detailed balance with unit sticking on optB88-vdW//rev-vdW-DF2 run on SiI3OC(CH3)(CHC(CH3)(O)) adsorbed at the Si-terminated (111) face of CoSi2 (remark: the same calculation in rev-vdW-DF2 missed its lab check on binding energies; a lower, chelated state may have been missed) finished: log10(k_des/s⁻¹) at 200 °C = 5.0, log10(k_des/s⁻¹) at 300 °C = 7.6, log10(k_des/s⁻¹) at 400 °C = 9.5
detailed balance with unit sticking on r2SCAN+rVV10//rev-vdW-DF2 run on adsorbed AlCp(CH3CH(CH2)CH3)2 on the Al–Sc-terminated (111) surface of Al3Sc (remark: the same calculation in rev-vdW-DF2 missed its lab check on binding energies) finished: log10(k_des/s⁻¹) at 200 °C = 2.8, log10(k_des/s⁻¹) at 300 °C = 5.7, log10(k_des/s⁻¹) at 400 °C = 7.7
detailed balance with unit sticking on rev-vdW-DF2 run on SiH2I2 adsorbed on the Si-terminated TiSi(210) surface (b < c < a) (remark: this method missed its lab check on binding energies; some starts fell apart, so it may be short-lived) finished: log10(k_des/s⁻¹) at 200 °C = -4.6, log10(k_des/s⁻¹) at 300 °C = -0.9, log10(k_des/s⁻¹) at 400 °C = 1.7
detailed balance with unit sticking on r2SCAN+rVV10//rev-vdW-DF2 run on WF4 adsorbed on W(110) (remark: the same calculation in rev-vdW-DF2 missed its lab check on binding energies) finished: log10(k_des/s⁻¹) at 200 °C = -33.4, log10(k_des/s⁻¹) at 300 °C = -24.5, log10(k_des/s⁻¹) at 400 °C = -18.3
detailed balance with unit sticking on rev-vdW-DF2 run on MoO2 adsorbate on the silicon-terminated (112) face of tetragonal-phase MoSi2 (remark: this method missed its lab check on binding energies) finished: log10(k_des/s⁻¹) at 200 °C = -45.2, log10(k_des/s⁻¹) at 300 °C = -34.1, log10(k_des/s⁻¹) at 400 °C = -26.4
detailed balance with unit sticking on rev-vdW-DF2 run on Zn(C2H5)(acac) on Cu(111), acac: acetylacetonate (remark: this method missed its lab check on binding energies) finished: log10(k_des/s⁻¹) at 200 °C = 5.6, log10(k_des/s⁻¹) at 300 °C = 7.7, log10(k_des/s⁻¹) at 400 °C = 9.2
detailed balance with unit sticking on rev-vdW-DF2 run on CH3Cl adsorbed on Ir(111) (remark: this method missed its lab check on binding energies) finished: log10(k_des/s⁻¹) at 200 °C = 9.8, log10(k_des/s⁻¹) at 300 °C = 10.7, log10(k_des/s⁻¹) at 400 °C = 11.3
detailed balance with unit sticking on rev-vdW-DF2 run on RuCl4 adsorbed on Al-terminated RuAl(100) (remark: this method missed its lab check on binding energies) finished: log10(k_des/s⁻¹) at 200 °C = -53.9, log10(k_des/s⁻¹) at 300 °C = -41.4, log10(k_des/s⁻¹) at 400 °C = -32.6
detailed balance with unit sticking on optB88-vdW//rev-vdW-DF2 run on Al(N(CH3)2)2(acac) adsorbed on Al-terminated θ-CuAl2(001), acac: acetylacetonate (remark: the same calculation in rev-vdW-DF2 missed its lab check on binding energies) finished: log10(k_des/s⁻¹) at 200 °C = -9.5, log10(k_des/s⁻¹) at 300 °C = -4.2, log10(k_des/s⁻¹) at 400 °C = -0.5
detailed balance with unit sticking on optB88-vdW//rev-vdW-DF2 run on Ni(iPr-amd)2 adsorbed on Ni/Si-terminated NiSi(111), iPr-amd: N,N'-diisopropylacetamidinate (remark: the same calculation in rev-vdW-DF2 missed its lab check on binding energies) finished: log10(k_des/s⁻¹) at 200 °C = -18.2, log10(k_des/s⁻¹) at 300 °C = -11.2, log10(k_des/s⁻¹) at 400 °C = -6.4
detailed balance with unit sticking on optB88-vdW//rev-vdW-DF2 run on Al(acetylacetonate)(CH3)2/CoAl(110) (Al/Co-terminated), acac: acetylacetonate (remark: the same calculation in rev-vdW-DF2 missed its lab check on binding energies) finished: log10(k_des/s⁻¹) at 200 °C = 2.1, log10(k_des/s⁻¹) at 300 °C = 5.5, log10(k_des/s⁻¹) at 400 °C = 7.9
detailed balance with unit sticking on optB88-vdW//rev-vdW-DF2 run on HN(CH3)2(ads) on NiAl(110) with Al/Ni termination (remark: the same calculation in rev-vdW-DF2 missed its lab check on binding energies) finished: log10(k_des/s⁻¹) at 200 °C = 5.5, log10(k_des/s⁻¹) at 300 °C = 7.5, log10(k_des/s⁻¹) at 400 °C = 8.8
detailed balance with unit sticking on rev-vdW-DF2 run on HF adsorbed on Pt(111) (remark: this method missed its lab check on binding energies) finished: log10(k_des/s⁻¹) at 200 °C = 11.4, log10(k_des/s⁻¹) at 300 °C = 11.6, log10(k_des/s⁻¹) at 400 °C = 11.7
detailed balance with unit sticking on r2SCAN+rVV10//rev-vdW-DF2 run on CH2CCCCH2 adsorbate on a Sc/Si-terminated ScSi(010) slab (bulk axes c < a < b) (remark: the same calculation in rev-vdW-DF2 missed its lab check on binding energies) finished: log10(k_des/s⁻¹) at 200 °C = -20.4, log10(k_des/s⁻¹) at 300 °C = -13.7, log10(k_des/s⁻¹) at 400 °C = -9.0
detailed balance with unit sticking on RPBE//rev-vdW-DF2 run on CH2CHCCH adsorbed on Si-terminated IrSi(011) (axes b < a < c) (remark: the same calculation in rev-vdW-DF2 missed its lab check on binding energies) finished: log10(k_des/s⁻¹) at 200 °C = 2.5, log10(k_des/s⁻¹) at 300 °C = 5.5, log10(k_des/s⁻¹) at 400 °C = 7.6
detailed balance with unit sticking on rev-vdW-DF2 run on CH2CCH2(ads) on RhAl(110) with Al/Rh termination (remark: this method missed its lab check on binding energies) finished: log10(k_des/s⁻¹) at 200 °C = 1.0, log10(k_des/s⁻¹) at 300 °C = 3.8, log10(k_des/s⁻¹) at 400 °C = 5.8
detailed balance with unit sticking on r2SCAN+rVV10//rev-vdW-DF2 run on SiH3N(CH3)2/Mo(111) (remark: the same calculation in rev-vdW-DF2 missed its lab check on binding energies; some starts fell apart, so it may be short-lived) finished: log10(k_des/s⁻¹) at 200 °C = -9.3, log10(k_des/s⁻¹) at 300 °C = -4.5, log10(k_des/s⁻¹) at 400 °C = -1.3
detailed balance with unit sticking on rev-vdW-DF2 run on CH3Br on the Si-terminated (10-12) surface of NbSi2 (remark: this method missed its lab check on binding energies) finished: log10(k_des/s⁻¹) at 200 °C = 10.4, log10(k_des/s⁻¹) at 300 °C = 11.1, log10(k_des/s⁻¹) at 400 °C = 11.6
detailed balance with unit sticking on rev-vdW-DF2 run on CH3CH(CH3)CHC(CH3)CH3/Ru(10-15) (remark: this method missed its lab check on binding energies) finished: log10(k_des/s⁻¹) at 200 °C = -2.2, log10(k_des/s⁻¹) at 300 °C = 1.5, log10(k_des/s⁻¹) at 400 °C = 4.0
detailed balance with unit sticking on optB88-vdW//rev-vdW-DF2 run on H2O adsorbed on N/Ti-terminated TiN(100) (remark: the same calculation in rev-vdW-DF2 missed its lab check on binding energies) finished: log10(k_des/s⁻¹) at 200 °C = 9.2, log10(k_des/s⁻¹) at 300 °C = 10.2, log10(k_des/s⁻¹) at 400 °C = 10.8
detailed balance with unit sticking on optB88-vdW//rev-vdW-DF2 run on Si-terminated PtSi(011) slab (axes b < a < c) carrying adsorbed CH2NH (remark: the same calculation in rev-vdW-DF2 missed its lab check on binding energies) finished: log10(k_des/s⁻¹) at 200 °C = -3.1, log10(k_des/s⁻¹) at 300 °C = 0.4, log10(k_des/s⁻¹) at 400 °C = 2.8
detailed balance with unit sticking on rev-vdW-DF2 run on CO adsorbed on Al-terminated Al3Ta(110) (remark: this method missed its lab check on binding energies) finished: log10(k_des/s⁻¹) at 200 °C = 6.3, log10(k_des/s⁻¹) at 300 °C = 7.9, log10(k_des/s⁻¹) at 400 °C = 9.0
detailed balance with unit sticking on r2SCAN+rVV10//rev-vdW-DF2 run on CH2NH adsorbed on Ru/Si-terminated CsCl-type RuSi(110) (remark: the same calculation in rev-vdW-DF2 missed its lab check on binding energies) finished: log10(k_des/s⁻¹) at 200 °C = 4.0, log10(k_des/s⁻¹) at 300 °C = 6.4, log10(k_des/s⁻¹) at 400 °C = 8.1
detailed balance with unit sticking on rev-vdW-DF2 run on C2H4 adsorbed on the (131) surface of C54-phase TiSi2 with mixed Si/Ti termination (lattice parameters a < b < c) (remark: this method missed its lab check on binding energies) finished: log10(k_des/s⁻¹) at 200 °C = 3.5, log10(k_des/s⁻¹) at 300 °C = 5.9, log10(k_des/s⁻¹) at 400 °C = 7.6
detailed balance with unit sticking on rev-vdW-DF2 run on HI adsorbed on Si-terminated ZrSi2(021) (axes c < a < b) (remark: this method missed its lab check on binding energies) finished: log10(k_des/s⁻¹) at 200 °C = 10.2, log10(k_des/s⁻¹) at 300 °C = 11.0, log10(k_des/s⁻¹) at 400 °C = 11.5
detailed balance with unit sticking on rev-vdW-DF2 run on Rh(hfac)(CO)2 adsorbed on Rh(111), hfac: hexafluoroacetylacetonate (remark: this method missed its lab check on binding energies) finished: log10(k_des/s⁻¹) at 200 °C = -16.6, log10(k_des/s⁻¹) at 300 °C = -10.3, log10(k_des/s⁻¹) at 400 °C = -5.9
detailed balance with unit sticking on rev-vdW-DF2 run on N2/Ni(111) (remark: this method missed its lab check on binding energies) finished: log10(k_des/s⁻¹) at 200 °C = 10.0, log10(k_des/s⁻¹) at 300 °C = 10.9, log10(k_des/s⁻¹) at 400 °C = 11.4
detailed balance with unit sticking on r2SCAN+rVV10//rev-vdW-DF2 run on Ni(CO)4 adsorption on Ni-terminated δ-Ni2Si(100), axes ordered b < a < c (remark: the same calculation in rev-vdW-DF2 missed its lab check on binding energies; some starts fell apart, so it may be short-lived) finished: log10(k_des/s⁻¹) at 200 °C = -6.0, log10(k_des/s⁻¹) at 300 °C = -2.0, log10(k_des/s⁻¹) at 400 °C = 0.7
detailed balance with unit sticking on r2SCAN+rVV10//rev-vdW-DF2 run on CH2CNH adsorbed on Si-terminated TaSi2(10-12) (remark: the same calculation in rev-vdW-DF2 missed its lab check on binding energies) finished: log10(k_des/s⁻¹) at 200 °C = -8.5, log10(k_des/s⁻¹) at 300 °C = -3.7, log10(k_des/s⁻¹) at 400 °C = -0.4
detailed balance with unit sticking on r2SCAN+rVV10//rev-vdW-DF2 run on Rh(C2H4)2Cp adsorbed on Si-terminated MnP-type RhSi(011) (axes b < a < c) (remark: the same calculation in rev-vdW-DF2 missed its lab check on binding energies) finished: log10(k_des/s⁻¹) at 200 °C = 6.9, log10(k_des/s⁻¹) at 300 °C = 8.8, log10(k_des/s⁻¹) at 400 °C = 10.1
detailed balance with unit sticking on optB88-vdW//rev-vdW-DF2 run on TiBr4 adsorbed on Al-terminated Al3Ti(110) (remark: the same calculation in rev-vdW-DF2 missed its lab check on binding energies; the program warned about an electronic state) finished: log10(k_des/s⁻¹) at 200 °C = -6.5, log10(k_des/s⁻¹) at 300 °C = -2.4, log10(k_des/s⁻¹) at 400 °C = 0.5
detailed balance with unit sticking on RPBE//rev-vdW-DF2 run on CH3CCH adsorbed on Si-terminated Mo3Si(110) (remark: the same calculation in rev-vdW-DF2 missed its lab check on binding energies) finished: log10(k_des/s⁻¹) at 200 °C = 3.4, log10(k_des/s⁻¹) at 300 °C = 5.9, log10(k_des/s⁻¹) at 400 °C = 7.6